{"compound": "barium strontium hafnium oxide (BaSrHf2O6)", "space_group": "P4/mmm", "system": "P4/mmm ordered phase, 67% dissimilar pairs", "method": "PET-OMat-S+D3(BJ) (machine-learned potential)", "energy relative to the P4/mmm order with 33% unlike pairs [meV/atom]": 2.016}